r2SCAN gives rhombohedral CrHfN2 (R-3m, #166) a density ρ of 10.52 g/cm3, a cohesive energy of 6.18 eV/atom and a D(EF) of 0.22 per eV per atom.
r²SCAN+rVV10 gives cubic NaTl2InF6 (Fm-3m, #225) a density ρ of 6.94 g/cm3, an E_compound − E_competing phases of -44 meV atom⁻¹ and a cohesive energy of 3.95 eV/atom.
r²SCAN+rVV10 predicts that trigonal Ta9C3P2S3 (P3m1, #156) has a density ρ of 11.90 g/cm3, an E_compound − E_competing phases of 58 meV atom⁻¹, a cohesive energy of 7.63 eV/atom and a D(EF) of 0.26 per eV per atom.
PBE gives orthorhombic Cs2As3 (Fmmm, #69) a density ρ of 3.88 g/cm3, an E_compound − E_competing phases of -36 meV atom⁻¹ and a cohesive energy of 2.53 eV/atom.
r2SCAN gives Cs2ThTeO6 (P-3m1) a density ρ of 5.01 g/cm3, an E_compound − E_competing phases of 243 meV atom⁻¹ and a cohesive energy of 4.75 eV/atom.
r2SCAN predicts that tetragonal Er2Ni2In (P4/mbm, #127) has a density ρ of 9.87 g/cm3, an E_compound − E_competing phases of 31 meV atom⁻¹ and a D(EF) of 0.53 per eV per atom.
r²SCAN+U predicts that 9R hexagonal perovskite CsCoF3 has a density ρ of 4.96 g/cm3 and an E_compound − E_competing phases of -10 meV atom⁻¹.
r2SCAN predicts that rhombohedral Li8Sr2Ga9 (R-3m, #166) has a density ρ of 4.02 g/cm3 and a cohesive energy of 2.52 eV/atom.
PBE predicts that orthorhombic Li3AgI4 (Pmn2_1, #31) has a density ρ of 3.87 g/cm3, an E_compound − E_competing phases of 1 meV atom⁻¹ and a cohesive energy of 2.57 eV/atom.
r²SCAN+rVV10 predicts that tetragonal La2MgSb4 (P-4m2, #115) has a density ρ of 6.13 g/cm3, an E_compound − E_competing phases of 30 meV atom⁻¹, a cohesive energy of 4.05 eV/atom and a D(EF) of 0.22 per eV per atom.
r²SCAN+D4 predicts that (C4H6O4)(Br2) (P-1) has a density ρ of 2.22 g/cm3.
r2SCAN gives monoclinic Li3Mn2CAs2 (C2/m, #12) a density ρ of 3.67 g/cm3, an E_compound − E_competing phases of 37 meV atom⁻¹ and a cohesive energy of 3.62 eV/atom.
r²SCAN+U gives Cs2MnF5 (I4mm) a density ρ of 3.86 g/cm3 and an E_compound − E_competing phases of 73 meV atom⁻¹.
r2SCAN predicts that orthorhombic LuPdGa2 (Cmcm, #63) has a density ρ of 9.91 g/cm3, an E_compound − E_competing phases of -35 meV atom⁻¹, a cohesive energy of 4.34 eV/atom and a D(EF) of 0.34 per eV per atom.
r2SCAN gives tetragonal BaAg2SiS4 (I-42m, #121) a density ρ of 4.59 g/cm3, an E_compound − E_competing phases of -33 meV atom⁻¹ and a cohesive energy of 4.09 eV/atom.
PBE gives Sr3Cr2H2O5 (I4/mmm) a density ρ of 4.68 g/cm3, an E_compound − E_competing phases of 64 meV atom⁻¹ and a cohesive energy of 4.68 eV/atom.